Calculated properties

MnPSe3 (No. 148) by RPBE (remark: it relaxed far from the starting structure) -> volume per atom 31.7 Å3/atom
CInTi2 MAX phase by vdW-DF-cx -> volume per atom 14.7 Å3/atom